DFT results

| crystal | space group | system | method | vacuum work function [eV] |
|---|---|---|---|---|
| ThCu2Ge2 | C2/m | (111) surface | r²SCAN | 4.32 |
| Sc3SeS2(010) surface | Immm, no. 71 | - | r2SCAN+rVV10 | 2.90 |
| Pd4Ge(011) surface | P-1, no. 2 | - | RPBE | 4.72 |
| La3Pt8Ga3(20-1) surface | C2/m, no. 12 | - | r2SCAN+rVV10 | 4.32 |
| LaRh3Ga2 | P6/mmm | (20-21) surface | r²SCAN | 4.02 |
| MgPd2Sn2(113) surface | Pmmn, no. 59 | - | r²SCAN | 4.36 |
| A15 Mo3Sn(310) surface | Pm-3n, no. 223 | - | GGA-PBEsol | 4.35 |
| Sn5Se7 | C2/m | (101) surface | GGA-PBEsol | 5.00 |
| Sr2Mg7(11-20) surface | R-3m, no. 166 | - | r²SCAN | 3.31 |
| Ti7Ta8WC16 | P-1 | (103) surface | r²SCAN | 3.61 |
| CoSbSe | P2/m | (20-1) surface | r²SCAN | 4.97 |
| Mg4Ag3Sn(01-15) surface | R-3m, no. 166 | - | r²SCAN | 3.89 |
| Mn3FeS6(0001) surface | R-3, no. 148 | - | r2SCAN+rVV10 | 4.75 |
| TiCoB3(101) surface | Cmcm, no. 63 | without spin polarization | r²SCAN | 4.54 |
| RuSb(210) surface | Pnma, no. 62 | - | GGA-PBEsol | 4.75 |
| Zr5N2(31-1) surface | C2/c, no. 15 | - | r2SCAN+rVV10 | 3.06 |
| Cu5Au6 | Immm | (011) surface | LDA | 5.15 |
| LaPd5(10-13) surface | P6/mmm, no. 191 | - | r²SCAN | 4.20 |
| YCo2Ge2 | I4/mmm | (105) surface, no spin | r²SCAN | 3.94 |
| Nd3Ag4Sn4 | Immm | (011) surface | r²SCAN | 3.83 |
| YPd2Ge(100) surface | Pnma, no. 62 | - | r²SCAN | 2.93 |
| Nb4GaC2(023) surface | Cmcm, no. 63 | - | GGA-PBEsol | 3.82 |
| LaRh5P2 | Immm | (001) surface | r²SCAN | 3.07 |
| B20 PtAl(201) surface | - | - | r²SCAN | 4.93 |
| Ti2AuBe2 | P4/mbm | (201) surface | GGA-PBEsol | 4.43 |
| beta-thorium disilicide(11-20) surface | - | - | r²SCAN | 3.70 |
| ScMoGe(210) surface | Pnma, no. 62 | - | r²SCAN | 4.30 |
| La2MgCu2(201) surface | P4/mbm, no. 127 | - | r²SCAN | 3.03 |
| ScHf5N6(10-1) surface | C2/m, no. 12 | - | r²SCAN | 1.98 |
| 2H-niobium(IV) sulfide(0001) surface | - | - | r2SCAN+D4 | 6.25 |
| Mg6Cu2In | Immm | (011) surface | LDA | 4.15 |
| C40 tantalum digermanide(10-11) surface | - | - | GGA-PBEsol | 4.52 |